Calculations on hexagonal Nb4Ag3 in P6/mmm, no. 191 with r2SCAN meta-GGA yield a c33 of 273.3 GPa, a c44 of 51.49 GPa, a VRH Poisson's ratio of 0.329, a longitudinal wave velocity of the polycrystalline aggregate of 5.143 km/s, a S-wave velocity of the polycrystalline material of 2.595 km/s and a Debye characteristic temperature from elastic data of 332.3 K.
With DFT-LDA, we obtain for tetragonal Sc2PdAu in P4/mmm, no. 123 (remark: doubtful: it includes the strain energy of another functional's geometry) a ΔHf of -0.85 eV/atom.
Calculations on tetragonal WCo8 in I4/mmm, no. 139 with DFT (PBEsol) yield a ΔHf of 0.03 eV/atom.
Calculations on monoclinic InGeTe3 in P2_1/m, no. 11 with HSE06 hybrid DFT yield a theoretical bandgap energy of 0.00 eV.
With r2SCAN meta-GGA, we obtain for tetragonal Ni7GaAs2 in I4/mmm, no. 139 (+2% biaxial strain in the (001) plane, other dimensions held) a density of states within about 0.2 eV of the Fermi energy of 0.496 states/eV per atom, a total energy per atom referenced to zero strain of 10.70 meV per atom and an average in-plane stress (σxx + σyy)/2 (tensile > 0) of 6.792 GPa.
With WC, we obtain for orthorhombic Cd2SeTe in Pmmn, no. 59 (remark: doubtful: it includes the strain energy of another functional's geometry) a ΔHf of -0.35 eV/atom.
Calculations on tetragonal Ba2Pt3AgSn4 in P-4m2, no. 115 with HSE06 hybrid DFT yield a density of states within about 0.2 eV of the Fermi energy of 0.407 states/eV per atom.
Calculations on tetragonal TaRu4Al3 in P4/mmm, no. 123 with DFT-LDA yield a ΔHf of -0.68 eV/atom.
With TM, we obtain for monoclinic Cs2Ca2H2Cl3F in C2/m, no. 12 (remark: doubtful: it includes the strain energy of another functional's geometry) a relative energy vs. Fmmm ordering of -0.480 meV per atom.
Calculations on C16H4F6P2Se2 in P-1 with DFT (PBEsol) yield a theoretical Eg^dir of 1.528 eV.
With HSE12, we obtain for Rh5Al3 in Cmmm (-1% biaxial strain in the (010) plane) a theoretical bandgap energy of 0.00 eV.
With DFT (PBEsol), we obtain for Zr6PdBi2 in P-62m a frequency of the lowest Γ-point optical mode (negative values denote imaginary frequencies) of 81.87 cm⁻¹.